First-principles data

Hf2 Mn1 Pd1 (P4/mmm) by DFT (r2SCAN) → optical reflectivity R at 450 nm 52 %, optical reflectivity R at 550 nm 50 %, optical reflectivity R at 633 nm 50 %, optical reflectivity R at 650 nm 50 %
Hf2 N2 Ti1 (Pnma) by DFT (r2SCAN) → optical reflectivity R at 450 nm 45 %, optical reflectivity R at 550 nm 50 %, optical reflectivity R at 633 nm 56 %, optical reflectivity R at 650 nm 57 %
Pt1 Rh3 Te8 (C2/m) by r²SCAN+rVV10 → optical reflectivity R at 450 nm 57 %, optical reflectivity R at 550 nm 56 %, optical reflectivity R at 633 nm 57 %, optical reflectivity R at 650 nm 57 %
Sb1 Sn3 Te4 Y8 (R-3m) by r²SCAN+rVV10 → optical reflectivity R at 450 nm 35 %, optical reflectivity R at 550 nm 37 %, optical reflectivity R at 633 nm 39 %, optical reflectivity R at 650 nm 39 %
PdPtGa4 (P4/mmm) by DFT (r2SCAN) → optical reflectivity R at 450 nm 39 %, optical reflectivity R at 550 nm 68 %, optical reflectivity R at 633 nm 81 %, optical reflectivity R at 650 nm 83 %
La2Pd4Ge3P (P-4m2) by DFT (r2SCAN) → optical reflectivity R at 450 nm 42 %, optical reflectivity R at 550 nm 48 %, optical reflectivity R at 633 nm 47 %, optical reflectivity R at 650 nm 47 %
Ir1 Nb2 Pd1 (P4/mmm) by DFT (r2SCAN) → optical reflectivity R at 450 nm 57 %, optical reflectivity R at 550 nm 60 %, optical reflectivity R at 633 nm 63 %, optical reflectivity R at 650 nm 64 %
C2 Ga1 S1 Zr4 (P-6m2) by DFT (r2SCAN) → optical reflectivity R at 450 nm 42 %, optical reflectivity R at 550 nm 44 %, optical reflectivity R at 633 nm 46 %, optical reflectivity R at 650 nm 47 %
Ir1 La1 Sn1 (Pnma) by DFT (r2SCAN) → optical reflectivity R at 450 nm 45 %, optical reflectivity R at 550 nm 42 %, optical reflectivity R at 633 nm 48 %, optical reflectivity R at 650 nm 49 %
Y6RhAu5 (Immm) by DFT (r2SCAN) → optical reflectivity R at 450 nm 33 %, optical reflectivity R at 550 nm 36 %, optical reflectivity R at 633 nm 46 %, optical reflectivity R at 650 nm 52 %
La1 Mg6 Ni6 (Immm) by DFT (r2SCAN) → optical reflectivity R at 450 nm 50 %, optical reflectivity R at 550 nm 57 %, optical reflectivity R at 633 nm 66 %, optical reflectivity R at 650 nm 66 %
Mo1 Si3 V12 (Pmmm) by DFT (r2SCAN) → optical reflectivity R at 450 nm 59 %, optical reflectivity R at 550 nm 59 %, optical reflectivity R at 633 nm 63 %, optical reflectivity R at 650 nm 63 %